Relaxed structures from a DFT study of a free-standing (100) film of 6 cation layers cut from polar orthorhombic (Pca21) HfO2; polar axis c, 1×2 cell, bare, doped with 1 Al for Hf and 1 F for O per 51 Å² cell

They can include metastable forms, forms that only their symmetry keeps from distorting, and reference structures, such as a clean host or a free molecule. Many lattices were held, and may come from another functional. Learned potentials proposed many of the starting structures, and made any amorphous part.

A film (1 Al, 1 F, 23 Hf and 47 O atoms), relaxed in r2SCAN+rVV10:
72
Lattice="5.0147 0 0 0 10.0762 0 0 0 29.4" pbc="T T F"
O 2.493 2.396 7.014
O 2.498 7.442 7.024
O 0.042 0.048 7.207
O 0.047 5.093 7.199
Hf 1.31 3.68 7.946
Hf 1.308 8.718 7.956
Hf 3.733 1.227 8.126
Hf 3.74 6.266 8.127
O 4.812 2.776 8.82
O 4.815 7.815 8.838
O 2.429 4.941 9.045
O 2.421 9.982 9.063
O 2.402 2.437 9.602
O 2.402 7.478 9.613
O 4.781 0.335 9.924
O 4.789 5.369 9.913
Hf 3.718 3.704 10.527
Hf 3.713 8.745 10.539
Hf 1.327 1.205 10.842
Hf 1.324 6.242 10.843
O 0.324 2.924 11.437
O 0.304 7.952 11.463
O 2.678 4.967 11.798
O 2.676 10.004 11.823
O 2.703 2.454 12.172
O 2.686 7.495 12.191
O 0.32 0.422 12.591
O 0.322 5.457 12.582
Hf 1.36 3.71 13.158
Hf 1.338 8.75 13.173
Hf 3.695 1.192 13.485
Hf 3.719 6.248 13.485
O 4.734 2.932 14.054
O 4.715 8.001 14.098
O 2.374 4.983 14.452
O 2.337 10.021 14.492
O 2.354 2.459 14.781
O 2.336 7.512 14.81
O 4.702 0.432 15.233
O 4.741 5.459 15.203
Hf 3.729 3.71 15.771
Hf 3.667 8.773 15.823
Hf 1.332 1.205 16.117
Hf 1.361 6.222 16.109
O 0.368 2.978 16.708
O 0.197 7.887 16.801
O 2.713 4.976 17.025
O 2.628 10.007 17.113
O 2.747 2.463 17.424
O 2.599 7.5 17.471
O 0.255 0.418 17.822
O 0.369 5.445 17.849
Hf 1.444 3.747 18.405
Hf 1.257 8.778 18.48
Hf 3.872 6.415 18.69
Hf 3.709 1.236 18.788
O 4.955 2.831 19.426
O 4.579 8.151 19.409
O 2.565 5.104 19.54
O 2.23 0.072 19.64
O 2.501 2.621 20.148
O 2.14 7.562 20.288
O 4.991 5.549 20.483
O 4.585 0.434 20.56
Al 1.636 5.955 20.893
Hf 3.85 3.979 21.123
Hf 1.126 1.49 21.209
Hf 3.326 9.041 21.19
O 2.509 5.043 22.079
O 2.179 0.189 22.237
O 0.039 2.825 22.164
F 4.446 8.034 22.386

A film (1 Al, 1 F, 23 Hf and 47 O atoms), relaxed in r2SCAN+rVV10:
72
Lattice="5.0147 0 0 0 10.0762 0 0 0 29.5" pbc="T T F"
O 2.484 2.465 7.016
O 2.483 7.507 7.016
O 0.032 0.117 7.201
O 0.031 5.156 7.196
Hf 1.297 3.748 7.944
Hf 1.297 8.786 7.949
Hf 3.726 1.295 8.124
Hf 3.725 6.332 8.121
O 4.804 2.843 8.823
O 4.803 7.88 8.827
O 2.412 5.011 9.048
O 2.413 10.049 9.054
O 2.395 2.506 9.605
O 2.391 7.545 9.605
O 4.775 0.4 9.916
O 4.772 5.437 9.909
Hf 3.709 3.771 10.53
Hf 3.703 8.813 10.531
Hf 1.32 1.27 10.838
Hf 1.31 6.31 10.835
O 0.307 2.982 11.442
O 0.298 8.023 11.449
O 2.666 5.035 11.803
O 2.672 10.072 11.815
O 2.687 2.522 12.182
O 2.673 7.564 12.182
O 0.317 0.487 12.583
O 0.305 5.517 12.571
Hf 1.342 3.776 13.164
Hf 1.33 8.814 13.168
Hf 3.7 1.264 13.487
Hf 3.682 6.293 13.468
O 4.718 3.013 14.067
O 4.715 8.032 14.075
O 2.342 5.037 14.469
O 2.357 10.07 14.483
O 2.365 2.518 14.809
O 2.336 7.556 14.807
O 4.735 0.463 15.196
O 4.704 5.527 15.177
Hf 3.72 3.791 15.8
Hf 3.699 8.809 15.805
Hf 1.36 1.218 16.104
Hf 1.282 6.322 16.108
O 0.31 2.925 16.69
O 0.292 8.025 16.745
O 2.602 5.048 17.064
O 2.714 10.072 17.1
O 2.744 2.541 17.47
O 2.652 7.546 17.497
O 0.104 5.372 17.741
O 0.324 0.391 17.787
Hf 1.354 3.846 18.339
Hf 1.321 8.802 18.502
Hf 3.788 1.25 18.713
Hf 3.58 6.22 18.81
O 0.158 2.675 19.445
O 4.901 7.671 19.446
O 2.434 0.078 19.624
O 2.028 5.214 19.628
O 2.374 7.668 20.198
O 2.813 2.588 20.296
O 4.909 0.222 20.385
O 4.479 5.155 20.53
Al 4.281 3.433 20.869
Hf 0.921 6.469 21.12
Hf 1.41 1.352 21.195
Hf 3.63 8.975 21.197
O 0.226 2.643 22.066
O 4.859 7.776 22.128
O 2.47 0.086 22.263
F 2.008 5.691 22.484

A film (1 Al, 1 F, 23 Hf and 47 O atoms), relaxed in r2SCAN+rVV10:
72
Lattice="5.0147 0 0 0 10.0762 0 0 0 29.5" pbc="T T F"
O 2.46 2.431 6.994
O 2.457 7.464 6.986
O 0.007 0.079 7.166
O 0.005 5.114 7.167
Hf 1.27 3.711 7.922
Hf 1.271 8.747 7.916
Hf 3.703 1.255 8.094
Hf 3.7 6.293 8.091
O 4.783 2.8 8.806
O 4.78 7.839 8.795
O 2.39 4.972 9.021
O 2.394 10.007 9.012
O 2.37 2.467 9.588
O 2.367 7.505 9.576
O 4.755 0.354 9.879
O 4.753 5.392 9.88
Hf 3.681 3.737 10.506
Hf 3.679 8.774 10.5
Hf 1.282 1.236 10.813
Hf 1.289 6.27 10.806
O 0.265 2.938 11.435
O 0.27 7.976 11.421
O 2.639 4.997 11.773
O 2.635 10.037 11.765
O 2.645 2.488 12.176
O 2.655 7.524 12.156
O 0.271 0.434 12.548
O 0.281 5.475 12.546
Hf 1.31 3.748 13.15
Hf 1.308 8.775 13.134
Hf 3.67 1.229 13.453
Hf 3.673 6.266 13.451
O 4.704 2.957 14.069
O 4.711 7.986 14.065
O 2.344 4.999 14.434
O 2.324 10.051 14.414
O 2.332 2.485 14.823
O 2.328 7.53 14.78
O 4.691 0.428 15.174
O 4.709 5.47 15.161
Hf 3.683 3.753 15.777
Hf 3.668 8.789 15.797
Hf 1.296 1.178 16.077
Hf 1.271 6.319 16.084
O 0.282 2.908 16.719
O 0.245 7.984 16.752
O 2.615 5.039 17.017
O 2.531 9.971 16.991
O 2.791 2.516 17.543
O 2.622 7.537 17.473
O 0.167 5.405 17.748
O 0.199 0.373 17.783
Hf 1.332 3.804 18.281
Hf 1.351 8.881 18.483
Hf 3.658 6.292 18.727
Hf 3.961 1.436 18.928
O 4.914 7.735 19.447
O 2.543 0.134 19.583
O 0.505 2.558 19.563
O 2.201 5.087 19.596
O 2.393 7.636 20.161
O 5.006 0.206 20.455
O 4.526 5.236 20.468
O 3.007 2.64 20.585
Al 3.1 4.355 21.031
Hf 1.525 1.326 21.222
Hf 0.976 6.443 21.163
Hf 3.722 8.896 21.151
O 2.147 5.25 22.164
O 4.902 7.712 22.18
O 2.536 10.038 22.212
F 0.599 2.395 22.514

A film (1 Al, 1 F, 23 Hf and 47 O atoms), relaxed in r2SCAN+rVV10:
72
Lattice="5.0147 0 0 0 10.0762 0 0 0 29.3" pbc="T T F"
O 2.548 2.595 7.008
O 2.564 7.654 6.99
O 0.099 5.277 7.123
O 0.092 0.235 7.173
Hf 1.354 3.89 7.914
Hf 1.369 8.923 7.929
Hf 3.795 1.423 8.102
Hf 3.81 6.459 8.068
O 4.887 2.953 8.81
O 4.905 7.979 8.827
O 2.493 0.104 9.028
O 2.5 5.145 8.976
O 2.473 2.633 9.614
O 2.478 7.684 9.581
O 4.879 5.512 9.812
O 4.872 0.501 9.885
Hf 3.792 3.904 10.505
Hf 3.768 8.953 10.519
Hf 1.38 1.401 10.835
Hf 1.365 6.444 10.764
O 0.352 3.075 11.463
O 0.296 8.083 11.48
O 2.705 5.171 11.701
O 2.722 0.126 11.788
O 2.76 2.666 12.218
O 2.69 7.692 12.165
O 0.327 5.59 12.446
O 0.34 0.546 12.549
Hf 1.418 3.952 13.134
Hf 1.367 8.921 13.187
Hf 3.806 6.496 13.401
Hf 3.767 1.358 13.476
O 4.761 8.16 14.132
O 0.005 2.908 14.167
O 2.357 0.171 14.426
O 2.529 5.196 14.354
O 2.552 2.707 14.834
O 2.377 7.707 14.833
O 4.965 5.489 14.944
O 4.693 0.51 15.244
Hf 3.908 3.983 15.758
Hf 1.335 1.481 15.909
Hf 1.417 6.344 16.048
Hf 3.677 8.971 15.962
O 0.057 2.757 16.832
O 0.075 7.727 16.765
O 2.764 5.137 16.933
O 2.099 10 17.014
O 0.228 5.192 17.536
O 2.408 2.384 17.563
O 2.493 7.607 17.557
O 4.572 9.851 17.833
Al 1.05 8.776 18.044
Hf 1.018 3.57 18.538
Hf 3.728 6.244 18.516
Hf 3.242 0.898 18.779
F 0.423 7.431 19.22
O 4.602 2.38 19.422
O 2.435 4.87 19.378
O 1.73 9.7 19.561
O 4.909 4.95 20.131
O 2.071 2.371 20.177
O 3.055 7.18 20.253
O 4.087 0.076 20.594
Hf 1.439 6.079 20.944
Hf 3.491 3.684 20.963
Hf 0.563 1.315 21.16
Hf 2.55 8.942 21.279
O 1.147 7.692 21.973
O 2.369 4.822 22.083
O 4.623 2.653 22.17
O 1.76 0.33 22.31

A film (1 Al, 1 F, 23 Hf and 47 O atoms), relaxed in r2SCAN+rVV10:
72
Lattice="5.0147 0 0 0 10.0762 0 0 0 29.3" pbc="T T F"
O 2.459 2.4 7.024
O 2.467 7.445 7.033
O 0.008 0.052 7.214
O 0.014 5.096 7.208
Hf 1.276 3.683 7.957
Hf 1.276 8.723 7.963
Hf 3.699 1.23 8.134
Hf 3.709 6.269 8.136
O 4.778 2.779 8.829
O 4.785 7.818 8.846
O 2.398 4.945 9.057
O 2.389 9.984 9.07
O 2.366 2.441 9.611
O 2.375 7.48 9.623
O 4.748 0.338 9.931
O 4.76 5.371 9.924
Hf 3.682 3.709 10.536
Hf 3.687 8.745 10.549
Hf 1.291 1.209 10.851
Hf 1.298 6.245 10.853
O 0.282 2.924 11.452
O 0.282 7.957 11.468
O 2.65 4.97 11.814
O 2.645 10.008 11.827
O 2.658 2.461 12.18
O 2.667 7.497 12.204
O 0.286 0.418 12.599
O 0.297 5.467 12.592
Hf 1.318 3.719 13.169
Hf 1.319 8.747 13.183
Hf 3.652 1.19 13.477
Hf 3.695 6.252 13.511
O 4.695 2.93 14.066
O 4.703 8.002 14.114
O 2.354 4.976 14.478
O 2.296 10.021 14.493
O 2.308 2.461 14.784
O 2.352 7.505 14.839
O 4.634 0.447 15.229
O 4.738 5.447 15.205
Hf 3.686 3.706 15.787
Hf 3.686 8.768 15.858
Hf 1.268 1.211 16.082
Hf 1.35 6.216 16.138
O 0.296 2.918 16.717
O 0.274 7.913 16.765
O 2.734 4.997 17.067
O 2.49 9.981 17.097
O 2.673 2.41 17.432
O 2.652 7.574 17.536
O 0.099 0.206 17.8
O 0.344 5.349 17.792
Al 1.288 8.855 18.092
Hf 1.326 3.66 18.434
Hf 3.808 6.291 18.661
Hf 3.547 1.004 18.763
F 0.502 7.651 19.254
O 4.827 2.607 19.395
O 2.502 4.986 19.528
O 2.026 9.793 19.578
O 2.324 2.466 20.069
O 3.148 7.316 20.309
O 4.934 5.249 20.388
O 4.364 0.188 20.554
Hf 3.658 3.819 21.037
Hf 0.806 1.472 21.101
Hf 1.565 6.217 21.102
Hf 2.79 9.092 21.323
O 1.373 7.887 22.087
O 4.836 2.747 22.161
O 2.487 4.896 22.183
O 2.026 0.547 22.276

A film (1 Al, 1 F, 23 Hf and 47 O atoms), relaxed in r2SCAN+rVV10:
72
Lattice="5.0147 0 0 0 10.0762 0 0 0 29.2" pbc="T T F"
O 2.465 2.467 6.976
O 2.466 7.504 6.985
O 0.014 0.119 7.165
O 0.016 5.16 7.171
Hf 1.281 3.746 7.913
Hf 1.279 8.786 7.913
Hf 3.705 1.296 8.086
Hf 3.707 6.334 8.095
O 4.781 2.847 8.786
O 4.783 7.887 8.791
O 2.395 5.009 9.021
O 2.394 10.048 9.017
O 2.37 2.506 9.562
O 2.376 7.543 9.576
O 4.75 0.406 9.881
O 4.754 5.446 9.891
Hf 3.682 3.775 10.494
Hf 3.69 8.812 10.497
Hf 1.294 1.276 10.801
Hf 1.299 6.311 10.814
O 0.286 2.994 11.404
O 0.294 8.034 11.407
O 2.653 5.035 11.786
O 2.651 10.075 11.775
O 2.658 2.526 12.128
O 2.672 7.561 12.158
O 0.294 0.493 12.55
O 0.302 5.541 12.563
Hf 1.318 3.782 13.128
Hf 1.324 8.817 13.128
Hf 3.66 1.264 13.43
Hf 3.679 6.303 13.469
O 4.671 3.032 14.009
O 4.704 8.061 14.034
O 2.312 0.004 14.439
O 2.328 5.038 14.461
O 2.309 2.521 14.734
O 2.358 7.556 14.796
O 4.655 0.513 15.169
O 4.698 5.55 15.201
Hf 3.663 3.779 15.744
Hf 3.713 8.819 15.774
Hf 1.297 1.249 16.048
Hf 1.322 6.315 16.121
O 0.293 2.998 16.62
O 0.345 8.077 16.667
O 2.6 10.037 17.03
O 2.692 5.054 17.075
O 2.646 2.472 17.402
O 2.627 7.592 17.551
O 0.258 0.369 17.762
O 0.291 5.462 17.798
Al 1.35 8.945 18.09
Hf 1.253 3.711 18.378
Hf 3.621 1.083 18.67
Hf 3.651 6.216 18.682
F 0.12 7.896 19.156
O 4.763 2.769 19.287
O 2.28 9.774 19.526
O 2.402 4.891 19.601
O 2.409 2.33 20.135
O 2.74 7.257 20.334
O 4.663 0.227 20.361
O 4.829 5.253 20.371
Hf 3.727 3.69 21.051
Hf 1.219 1.107 21.18
Hf 3.641 8.821 21.185
Hf 1.351 6.141 21.255
O 0.134 7.659 21.905
O 0.022 2.509 21.986
O 2.472 4.814 22.195
O 2.407 9.985 22.224
